{"compound": "surface step Ir(C2H4)2(acac)* → Ir(C2H4)2* + acac* on the Ir(100) surface", "system": "acac: acetylacetonate", "method": "RPBE//rev-vdW-DF2", "remark": "this method puts whole depositions too far uphill; a bond is so stretched that an adsorbate may be little more than its pieces", "ΔE_rxn (species adsorbed separately) [eV]": -1.34}
{"compound": "bond cleavage in H2O* yielding OH* and H* on the (111) facet of Rh after preadsorption of 1.9 C5H4Et per nm²", "system": "1.57 nm² cell", "method": "optB88-vdW//rev-vdW-DF2", "remark": "not checked against measurements", "ΔE_rxn (species adsorbed separately) [eV]": -0.03}
{"compound": "2×1-reconstructed 3C-SiC(001) surface, otherwise fully H-terminated", "system": "reaction SiH3* + H* → SiH2* + H2(g) (elimination from an adsorbed fragment; the group's H leaves with the other site's H) at the two atoms of one dimer (Si-SiH3 and Si-H), 1.52 nm² cell", "method": "r²SCAN+rVV10", "remark": "not checked against measurements; the path's product lies well above the lowest", "reaction energy including product desorption [eV]": 2.83, "pre-desorption reaction energy (to adsorbed products) [eV]": 2.74, "desorption energy of the gaseous product [eV]": 0.08}
{"compound": "CCCC(CF)O* → CCCC(C)O* + F* on θ-CuAl2(101) (Al/Cu-terminated)", "method": "RPBE//rev-vdW-DF2", "remark": "not checked against measurements; the surface itself rearranges", "ΔE_rxn (species adsorbed separately) [eV]": -1.86}
{"compound": "glassy Ta3N5", "system": "reaction Ta-N + NH3 → Ta-NH2 + H-N of one molecule with one Ta-N bond, at one 1.97 Å bond picked for a low transition state, with the attacked Ta bonded to 5 N, and the leaving N to 3 Ta at angles of 100° and 135° to the bond", "method": "r²SCAN on r²SCAN+rVV10 geometries", "remark": "the same calculation in r2SCAN+rVV10 missed its lab check on reaction energies; a learned potential made the glass; other bonds change too; the search is unsure in glasses with a metal; the attacked bond doesn't fully break", "reaction energy ΔE referenced to the isolated molecule and the bare glass, negative if favorable [eV]": 0.11}
{"compound": "(111) surface of germanium with every outermost atom terminated by a single hydrogen atom", "system": "etch step (*Ge)GeH(OH)2 → *GeH + Ge(OH)2(g) (Ge(OH)2 leaving), 1.25 nm² cell", "method": "HSE06-D3(BJ)//r²SCAN+rVV10 with a CCSD(T) cluster correction", "remark": "not checked against measurements", "reaction energy to the pre-desorption adsorbed state [eV]": 0.67}
{"compound": "reaction Zr(CH3O)* → Zr* + CH3O* on Al-terminated D023-ZrAl3(110)", "method": "RPBE//rev-vdW-DF2", "remark": "this method puts whole depositions too far uphill", "ΔE_rxn (species adsorbed separately) [eV]": 0.72}
{"compound": "Al(CH3)2* + NiCl2* → Al(CH3)2Cl* + NiCl* step on the (100) surface of NiAl with Al termination", "method": "r²SCAN+rVV10//rev-vdW-DF2", "remark": "this method puts whole depositions too far uphill", "ΔE_rxn (species adsorbed separately) [eV]": 0.15}